## Br5CsLi3Rb (Cm)
BEEF-vdW results
volume: 31.9 Å³/atom

## CdCu2S2SiTe2 (Fmm2)
DFT (LDA) results
volume: 22.3 Å³/atom